MgZn2O3 in P3m1, (11-21) surface by r²SCAN → surface energy 1.5 J/m²
WRb$_{12}$O$_{6}$ in R$\bar{3}$ by r²SCAN → net moment 0.0 μB per atom
Cu4Ge3O8 in R-3m by r²SCAN → volume 11 Å³ per atom
MoO$_{3}$ (molybdenum trioxide) in Pbcn by HSE (remark: without LO-TO splitting) → top optical phonon 1080 cm⁻¹ [measured: MoO3 (Pnma): highest zone-centre phonon = 1004 cm⁻¹ (298 K, b_u Mo-O stretch, infrared)]
BaYZrN3 in C2/c by G0W0 with the Wannier-Mott model (from r2SCAN) (remark: with the binding by the Wannier-Mott model) → theoretical optical gap by G0W0 and the Bethe-Salpeter equation 2.37 eV, energy of the lowest direct exciton by G0W0 and the Bethe-Salpeter equation 2.42 eV
half-Heusler MnPtSn in F-43m by r²SCAN → size of the spin polarisation at Fermi level 26 %
In$_{2}$Cs$_{2}$TeS$_{3}$ in C2/c by r2SCAN+rVV10 with the gap of HSE06, with independent particles → film's extinction coefficient k at 193 nm 1.54, film's refractive index n at 193 nm 2.39
ZnHg$_{6}$Na in I$\bar{4}$2m by r2SCAN+rVV10 → ratio of the second-greatest to the greatest of the three principal plasma energies 1, share of sunlight that a flat surface absorbs 27 %, transmittance of daylight through a film 10 nm thick 23 %, plasmonic quality −ε1/ε2 at 633 nm 0.77, reflectance at 633 nm 70 %, contrast of the reflectance between polarisations at 633 nm 3 points